{"compound": "ScMnFe4", "space_group": "F-43m", "method": "HSE12s", "net moment [μB/atom]": 2.63}
{"compound": "Ti2CoGa", "space_group": "F-43m", "method": "WC", "net moment [μB/atom]": 0.50}
{"compound": "SrIrFeB2", "space_group": "I-4m2", "method": "AM05+SOC", "net moment [μB/atom]": 0.10}
{"compound": "Ti3Mg2", "space_group": "R-3m", "method": "LDA (VWN)", "net moment [μB/atom]": 0.33}
{"compound": "NaLiScMnSe4", "space_group": "P2/m", "method": "M06-SX", "net moment [μB/atom]": 0.50}
{"compound": "ZrCo5", "space_group": "F-43m", "method": "MS1", "net moment [μB/atom]": 1.15}
{"compound": "A-type Gd2O3", "system": "(10-10) plane strained biaxially by -2.4%", "method": "PBEsol+SOC", "net moment [μB/atom]": 2.78}
{"compound": "Gd2BiO2", "space_group": "I4/mmm", "system": "ε = +1% along [001], all other strain components zero", "method": "DFT-r2SCAN", "net moment [μB/atom]": 2.80}
{"compound": "TaNiCo4", "space_group": "F-43m", "method": "r2SCAN+rVV10", "net moment [μB/atom]": 1.03}
{"compound": "MnPd2Ga", "space_group": "Fm-3m", "method": "HSEsol", "net moment [μB/atom]": 1.14}
{"compound": "Gd3RbNa2S6", "space_group": "C2/m", "method": "PBEsol+SOC", "net moment [μB/atom]": 1.74}
{"compound": "CrMn2Pd", "space_group": "Fm-3m", "method": "WC", "net moment [μB/atom]": 2.50}
{"compound": "AlB2-type CrB2", "system": "ε_biax = +2.25% in the (11-20) plane, all other strains zero", "method": "DFT (LDA)", "net moment [μB/atom]": 0.39}
{"compound": "NiGaP", "space_group": "F-43m", "system": "using the NiAlP cell parameters", "method": "DFT-r2SCAN", "net moment [μB/atom]": 0.00}
{"compound": "FePb3SeTe3", "space_group": "R3m", "method": "AM05", "remark": "not the ground state", "net moment [μB/atom]": 0.50}
{"compound": "ZrWCoSi2", "space_group": "I-4m2", "system": "ε_biax = +3% in the (110) plane, all other strains zero", "method": "DFT-HSE06", "net moment [μB/atom]": 0.58}
{"compound": "Ag2FeSnS4", "space_group": "Fmm2", "method": "Hartree-Fock", "net moment [μB/atom]": 0.00}
{"compound": "gamma′-Ni4N", "system": "ε_biax = -2.4% in the (001) plane, all other strains zero", "method": "optB86b-vdW+SOC", "net moment [μB/atom]": 0.22}
{"compound": "Sr2RuAlO6", "space_group": "Fm-3m", "system": "(001) plane strained biaxially by +1.5%", "method": "HSE12s", "remark": "not the ground state", "net moment [μB/atom]": 0.30}
{"compound": "MnRh2", "space_group": "C2/m", "system": "using the MnPd2 cell parameters", "method": "BEEF-vdW", "net moment [μB/atom]": 1.20}
{"compound": "NiGaF6", "space_group": "R-3", "method": "SCAN+rVV10", "remark": "doubtful: a missing or small moment may come from starting with too little spin, or none", "net moment [μB/atom]": 0.12}
{"compound": "W3Co", "space_group": "Pm-3n", "method": "DFT-r2SCAN", "net moment [μB/atom]": 0.57}
{"compound": "Ru2NiPtO8", "space_group": "Immm", "method": "DFT-HSE06", "net moment [μB/atom]": 0.17}
{"compound": "MnNi7", "space_group": "Fm-3m", "system": "(001) plane strained biaxially by -0.75%", "method": "TM", "net moment [μB/atom]": 0.99}
{"compound": "CoZn", "space_group": "Pm-3m", "method": "WC", "remark": "doubtful", "net moment [μB/atom]": 0.31}
{"compound": "W2MnRu", "space_group": "Fm-3m", "method": "DFT-r2SCAN", "net moment [μB/atom]": 0.55}
{"compound": "Eu2PdCuP2", "space_group": "P-6m2", "method": "DFT-r2SCAN", "net moment [μB/atom]": 2.25}
{"compound": "Cu2SnGeO6", "space_group": "Pmm2", "method": "HISS", "remark": "not the ground state", "net moment [μB/atom]": 0.20}
{"compound": "D019 Fe3Ga", "space_group": "P63/mmc", "system": "(10-10) plane strained biaxially by +1.6%", "method": "DFT-r2SCAN", "net moment [μB/atom]": 1.90}
{"compound": "YCo", "space_group": "Cmcm", "system": "using the YGe cell parameters", "method": "optB88-vdW+SOC", "net moment [μB/atom]": 0.22, "experimental value": "YCo (amorphous): saturation moment per atom 0.3 μB (film, 4.2 K)"}
{"compound": "Au2CrO2", "space_group": "P-3m1", "system": "+1% biaxial strain in the (0001) plane, other dimensions held", "method": "DFT-HSE06", "remark": "doubtful: the k-mesh, or the interpolation on it, may be too coarse", "net moment [μB/atom]": 0.59}
{"compound": "Y2CrN", "space_group": "R-3m", "system": "ε_biax = +3% in the (0001) plane, all other strains zero", "method": "DFT-HSE06", "net moment [μB/atom]": 0.82}